We ran r2SCAN molecular dynamics on the recoil ejection of HfCl from the surface of Cl-exchanged hydroxylated monoclinic HfO2(-111) slab with 2.3 terminal and 2.3 bridging OH nm⁻² and 3.1 Cl nm⁻² in place of OH (24.47 eV recoil along the outward surface normal applied to HfCl as a unit, bridging ligands included, 6 Hf-O, 1 Hf-Cl and 1 Cl-Hf surface bonds, Hf 2.51 Å beneath the topmost atom, 1.31 nm² supercell, T = 0 K, single MD trajectory, fragment taken as the kicked atoms with any ligands carried along, less any that detached) and found that its sphere-integrated spin magnetization of the escaping fragment at 95.8 fs is 0.00 Bohr magnetons, its sphere-integrated spin magnetization of the escaping fragment at 115.3 fs is 0.00 Bohr magnetons, its sphere-integrated spin magnetization of the escaping fragment at 137.8 fs is 0.00 Bohr magnetons, its sphere-integrated spin magnetization of the escaping fragment at 161.8 fs is 0.00 Bohr magnetons, its sphere-integrated spin magnetization of the escaping fragment at 187.3 fs is 0.04 Bohr magnetons and its sphere-integrated spin magnetization of the escaping fragment at 214.3 fs is 0.10 Bohr magnetons.